Computed values

rhombohedral Al2B2BaO7 (space group R32), Vac_Ba^{0}, cell size N_atoms = 48 by vdW-DF-cx => net spin magnetic moment per cell 1.995 Bohr magnetons, maximum local spin moment 0.198 Bohr magnetons
orthorhombic cadmium selenite (space group Pnma), Sb_Se, x_Sb = 25% by r2SCAN meta-GGA => net spin magnetic moment per cell 1 Bohr magnetons, maximum local spin moment 0.246 Bohr magnetons
ZnF2 (space group Pbcn), neutral F vacancy, 24-atom cell by r2SCAN meta-GGA => net spin magnetic moment per cell 0.969 Bohr magnetons, maximum local spin moment 0.057 Bohr magnetons
monoclinic HZO (space group C2/m), Sb_Zr, x_Sb = 16.7% by DFT (PBE) => net spin magnetic moment per cell 1 Bohr magnetons, maximum local spin moment 0.149 Bohr magnetons